Calculated properties

Calculations on SrYAg$_2$ [No. 123] with PET-OMAD-S (machine-learned potential) yield a formation enthalpy of -0.28 eV per atom.
With GGA-PBEsol, we obtain for BaLa$_2$O$_4$ [No. 227] a bulk modulus B of 95 GPa.